Simulation summary

According to r2SCAN+rVV10, the WTaTe4 (4 0 1) surface [Cm] (outermost layer Te (out of TaTe), subsurface W (out of WTe) and Te) has a vacuum work function of 5.02 eV.

According to r²SCAN, the (20-3) surface of Ti3W [P21/m] (ending in Ti3W over Ti3W) has a vacuum work function of 4.50 eV.

At the r2SCAN+rVV10 level, the (101) surface of Sr2Bi [I4/mmm] (ending in Sr over Bi) shows a vacuum work function of 2.28 eV.

According to r²SCAN, the Ir3Mg3Si8 (1 0 0) surface [F-43m] (outermost layer half a plane of Mg, subsurface 2 Si) has a vacuum work function of 4.18 eV.

At the r²SCAN level, the In2Au (0 0 1) surface [P2_1/m] (outermost layer half a plane of In, subsurface In) shows a vacuum work function of 4.11 eV.

According to r2SCAN+rVV10, the (110) surface of Pa3Sb4 [I-43d] (ending in Sb over Pa) has a vacuum work function of 4.16 eV.

At the r²SCAN level, the (0001) surface of SrGaGe [P63/mmc] (ending in Ga over Ge) shows a vacuum work function of 4.59 eV.

At the r²SCAN level, the Cu2TlS2 (1 0 1) surface [I4/mmm] (outermost layer half a plane of Tl, subsurface Cu) shows a vacuum work function of 4.48 eV.

At the r²SCAN level, the hexagonal VBaSe3 (20-21) surface [P6_3/mmc] (outermost layer 2 Se (out of BaSe3), subsurface V, BaSe2 (out of BaSe3) and V) shows a vacuum work function of 4.88 eV.

According to r2SCAN+rVV10, the (10-11) surface of Y8P3Te4S [R-3m] (ending in 2 Y over P2Te2) has a vacuum work function of 2.89 eV.

According to r²SCAN, the Ni2CaGe2 (0 0 1) surface [I4/mmm] (outermost layer Ca, subsurface Ge) has a vacuum work function of 2.47 eV.

At the r²SCAN level, the Ga2PdTm (0 1 0) surface [Cmcm] (outermost layer Pd, subsurface 2 Ga) shows a vacuum work function of 4.45 eV.